First-principles data

We ran r²SCAN on ordered In0.25Ga0.75N [Cm, #8] and found that its hole mass (harmonic mean over directions) is 0.391 m_e.
We ran GGA-PBEsol on CsCl-type GaIr [Pm-3m, #221] and found that its calculated gap between filled and empty levels is 0.000 eV.
When the (100) facet of ordered Zr0.5Ti0.5Si [Pmn2_1, #31] (5.6 Å thick layer) is calculated with LDA, the work function is 4.13 eV.
We ran SevenNet-0 (machine-learned potential) on the (11-20) facet of ordered Ga0.5Al0.5Sb [R3m, #160] (6.5 Å thick layer) and found that its surface energy is 0.40 J/m².
When Pb2SnGeSe2S2 [Pm, #6] is calculated with GGA-PBEsol, the energy of mixing from SnGe3Se2S2 and SnPb3Se2S2 in the Pm structure is -3.461 meV/atom.
We ran HSE06@PBE on a 2D sheet of 3R-MoS2 (2-layer) (remark: doubtful) and found that its electron affinity is 3.85 eV. When MoS2 (P63/mmc) is measured, the electron affinity is 4 eV.
When the (0001) facet of Mn3Ge [P6_3/mmc, #194] (8.3 Å thick layer) is calculated with GGA-PBE, the surface energy is 1.87 J/m².
We ran PBE0@PBE on the (110) facet of sphalerite-type CdSe (10.8 Å thick layer) and found that its calculated band gap is 2.75 eV. Experimentally, bulk CdSe (sphalerite, F-43m) has a band gap of 1.7 eV (300 K, direct).